Simulation summary

| Formula | Symmetry | System | Theory | Remark | Result |
|---|---|---|---|---|---|
| BPd | Cmcm | - | HSE | - | min. optical phonon freq. at Γ (imag. as negative) 166.5 1/cm |
| AuGaLiSc | F-43m | - | GGA-PBEsol | without LO-TO splitting | highest Γ-point phonon frequency 366 1/cm |
| HgS2Zn | Pmn21 | under biaxial strain of -0.75% in the (001) plane | HSE | - | longest Zn–neighbour distance in the first coordination sphere 2.451 Å |
| Ta7Zr | P4/mmm | - | r²SCAN | without LO-TO splitting | highest Γ-point phonon frequency 186 1/cm |
| CaLiS3Sc | C2/m | - | r2SCAN+rVV10 | - | hole effective mass (harmonic mean over directions) 0.634 m_e |
| C2Hf4PZn | P-6m2 | - | MS0 | - | enthalpy of formation -0.80 eV atom⁻¹ |
| C2Ge5Sn | R3m | - | GFN1-xTB (tight binding) | without LO-TO splitting | highest Γ-point phonon frequency 942 1/cm |
| silver thioaluminate (AgAlS2) | P-4m2 | under 1 GPa | GGA-PBEsol | without LO-TO splitting | highest Γ-point phonon frequency 463 1/cm |
| Ge5Ni2SiSr2 | Amm2 | - | GGA-PBEsol | - | enthalpy of formation -0.52 eV atom⁻¹ |
| GaHf4Rh | P4/mmm | - | GGA-PBEsol | without LO-TO splitting | highest Γ-point phonon frequency 183 1/cm |
| MgO8Zn7 | P3m1 | under biaxial strain of -1.5% in the (0001) plane | MGGAC | - | computed smallest direct gap 1.623 eV |
| GeLu2Rh3 | R-3m | - | r²SCAN | - | enthalpy of formation -0.96 eV atom⁻¹ |
| NiAs-type niobium(II) sulfide | P63/mmc | - | GGA-PBEsol | without LO-TO splitting | highest Γ-point phonon frequency 398 1/cm |
| CK4N4Si | C2/m | - | SCAN0 | - | computed bandgap energy 3.30 eV |
| As2Ga4PSb | R3m | - | GGA-PBEsol | - | computed bandgap energy 0.00 eV |
| AlRbSi | P-6m2 | - | GGA-PBEsol | - | hole effective mass (harmonic mean over directions) 0.255 m_e; G_VRH 22.68 GPa; Young's modulus E in the Hill approximation 55.50 GPa; C11 103.0 GPa; C12 32.77 GPa |
| Pd2PtSc | P4/mmm | under 10 GPa | AM05 | - | electronic density of states near the Fermi level (within about 0.2 eV) 0.730 states/eV per atom; average Fermi velocity 3.675 10⁵ m/s |
| Bi2S2Se | R-3m | - | DSH | - | computed smallest direct gap 1.608 eV |
| Pd2Ga3 | P-3m1 | - | r2SCAN+D3(BJ) | - | volume per atom 15.9 Å³/atom |
| Au2GaY3 | P4/mmm | - | rev-vdW-DF2 | - | enthalpy of formation -0.84 eV atom⁻¹ |
| Cs2K3NaH4F2 | C2 | +1% biaxial strain in the (001) plane | GGA-PBEsol | - | energy difference ΔE with respect to the unstrained lattice 0.407 meV atom⁻¹; half-trace of the in-plane stress tensor (compression negative) 0.282 GPa |
| B2NP | Pmc21 | under biaxial strain of -1.2% in the (100) plane | PET-OMAD-S (machine-learned potential) | - | energy difference ΔE with respect to the unstrained lattice 4.918 meV atom⁻¹; half-trace of the in-plane stress tensor (compression negative) -8.002 GPa |
| Al2InN4Sc | R-3m | - | PET-OMat-S+D3(BJ) (machine-learned potential) | - | G_VRH 145.8 GPa; Young's modulus E in the Hill approximation 355.6 GPa; C11 434.4 GPa; C12 134.7 GPa; C13 76.49 GPa; C33 456.8 GPa |
| CdCuLa2 | P4/mmm | at the lattice parameters of La2AgCu | HSE | without LO-TO splitting | highest Γ-point phonon frequency 117 1/cm |